Q: What does HSE06 give for the (11-20) surface of wurtzite CdS (P63mc) (10.3 Å film)?
A: The CBM depth below vacuum is 3.93 eV.
When CdS (P63mc) is measured, the electron affinity is 4.5 eV (approximate value).

Task: estimate the HSE06@PBE result for the Ag3AuS2(0001) surface (R32, rhombohedral) (11.0 Å thick).
Answer: CBM depth below vacuum 4.54 eV

Q: What does PBE+D3(BJ) give for the ordered Ga0.5Al0.5P(11-20) surface (P3m1, trigonal) (9.6 Å thick)?
A: The CBM depth below vacuum is 4.00 eV.

Task: estimate the HSE06@PBE result for the vacancy-ordered double perovskite Rb2TeCl6(111) surface (Fm-3m, cubic) (18.3 Å thick).
Answer: CBM depth below vacuum 3.22 eV

Task: estimate the HSE06@PBE result for the SrCdZnAs2(11-20) surface (P3m1, trigonal) (8.6 Å thick).
Answer: CBM depth below vacuum 3.09 eV

Q: What does rev-vdW-DF2 give for a sheet of Sn3SSe5 (P31m) (2 layers) (remark: doubtful)?
A: The CBM depth below vacuum is 5.60 eV.

Task: estimate the PBEsol result for the rock-salt GeTe(100) surface (6.0 Å thick) (remark: doubtful: the cells may differ in a second way, such as a distortion that only some of them made, so their differences needn't come from the stated change).
Answer: CBM depth below vacuum 3.47 eV
When GeTe (R3m) is measured, the electron affinity is 4.2 eV (2e+20 carriers per cm³, from Al-Al2O3-GeTe junction, tunnelling).

Task: estimate the LDA result for a sheet of B2O3 (R-3c) (2 layers).
Answer: CBM depth below vacuum 2.73 eV

Q: What does PBEsol give for a sheet of BN (P-6m2, hexagonal) (1L)?
A: The CBM depth below vacuum is 1.28 eV.
As measured, BN (cubic, F-43m) has an electron affinity of -0.3 eV.

Task: estimate the PBE result for the RbScO2(11-20) surface (P63/mmc, hexagonal) (8.2 Å thick).
Answer: CBM depth below vacuum 1.01 eV

Q: What does r2SCAN give for a sheet of Ge2NBr (Pmn21) (2 layers)?
A: The CBM depth below vacuum is 4.49 eV.

Task: estimate the r2SCAN result for a sheet of SnGeSb4Te8 (P2/m, monoclinic) (2-layer-thick film).
Answer: CBM depth below vacuum 4.16 eV